Simulation summary

## rhombohedral TiTaC2 [No. 166], (11-20) slab, slab thickness = 4.6 Å
MACE-MPA-0 (machine-learned potential) results
surface formation energy: 3.2 J m-2

## orthorhombic Cr3B4 [No. 71], (100) slab, slab thickness = 4.3 Å
MACE-MPA-0 (machine-learned potential) results
surface formation energy: 3.5 J m-2

## wurtzite indium arsenide [No. 186], (10-10) slab, slab thickness = 3.7 Å
PBEsol+D3 results
surface formation energy: 0.6 J m-2
expt.: InAs (F-43m): surface energy = 0.43 J/m² (single crystal, (110) face, indentation)

## Pt [Fm-3m], (111) surface, 15.9 Å film
PBEsol results
surface formation energy: 1.9 J m-2
expt.: Pt (Fm-3m): mean surface energy = 2.28 J/m² (polycrystal)

## monoclinic lutetium tantalate (LuTaO4) [No. 7], (010) slab, slab thickness = 10.1 Å
revPBE results
remark: doubtful: it includes the strain energy of another functional's geometry
surface formation energy: 0.2 J m-2

## W3MoSi8 [Immm], (010) surface, 11.8 Å film
r2SCAN results
remark: doubtful: it includes the strain energy of another functional's geometry
surface formation energy: 2.6 J m-2

## β-LiPb [No. 221], (110) slab, slab thickness = 5.0 Å
PET-OMat-S (machine-learned potential) results
surface formation energy: 0.4 J m-2

## rhombohedral AlBN2 [No. 160], (11-20) slab, slab thickness = 4.3 Å
PW91 results
remark: doubtful: it includes the strain energy of another functional's geometry
surface formation energy: 1.8 J m-2

## PdNiSi2 [P21/m], (001) surface, 17.8 Å film
r2SCAN results
remark: doubtful: it includes the strain energy of another functional's geometry
surface formation energy: 1.8 J m-2

## orthorhombic In2GaAsSb2 [No. 44], (010) slab, slab thickness = 13.3 Å
r2SCAN results
surface formation energy: 0.5 J m-2

## trigonal ordered Ge2.5Si0.5C [No. 156], (11-20) slab, slab thickness = 5.4 Å
r2SCAN+D3(BJ) results
remark: doubtful: it includes the strain energy of another functional's geometry
surface formation energy: 1.0 J m-2

## orthorhombic CoCu3 [No. 47], (110) slab, slab thickness = 8.1 Å
PBEsol results
surface formation energy: 1.8 J m-2